α-Al2O3 in R-3c, interstitial Cu paired with substitutional Ga on the Al site, charge +2, spin 1/2, about C1 symmetry, nucleus: Al with 6 O at 1.81 to 2.00 Å and 1 Cu at 2.24 Å, 2.24 Å from the atom with the most spin by PBEsol on HSE06 geometries (remark: the isotropic part lacks core polarization) -> a_iso(²⁷Al) -5.75 MHz, ²⁷Al anisotropic hyperfine constant b (A∥ = a + 2b) 0.76 MHz
wurtzite AlN in P63mc, Ca on Al's site next to Ca on Al's site, charge -1, spin 1/2, about Cs symmetry, nucleus: Al with 4 N at 1.84 to 1.89 Å, 1.84 Å from the atom with the most spin, mean of 2 alike by r²SCAN on HSE06 geometries (remark: the isotropic part lacks core polarization) -> a_iso(²⁷Al) -28.5 MHz, ²⁷Al anisotropic hyperfine constant b (A∥ = a + 2b) 0.70 MHz